Simulation summary

Rh (Fm-3m), in compression along [111], other stresses relaxed / DFT (r2SCAN) (remark: run without spin, though a magnetic state lies lower at the highest stress; past the first instability in r2SCAN) / shortest Rh–Rh bond length at peak stress among bonds present in the unstrained crystal 2.5 Å / maximum Rh-Rh distance at maximum stress among pairs that are neighbors at zero strain 2.88 Å